Compound  Space group  Theory  Lifetime of electrons at 2 eV by G0W0 [fs]  Inelastic mean free path of electrons at 2 eV by G0W0 [nm]  Inelastic mean free path of electrons at 5 eV by G0W0 [nm]  Lifetime of holes at 2 eV by G0W0 [fs]  Inelastic mean free path of holes at 2 eV by G0W0 [nm]
Zr4Ru  I4/m  G0W0@r2SCAN  4.9  1.28  0.4  4.6  0.9
NiAs-type scandium monotelluride  -  G0W0@r2SCAN  1.6  0.4  0.6  15.8  7.4
Ti4Rh3  I4/mmm  G0W0@r2SCAN  2.24  0.6  0.7  6.6  2.7
Nb3S2  I4/mmm  G0W0@r2SCAN  5.1  2.2  0.6  7.5  2.6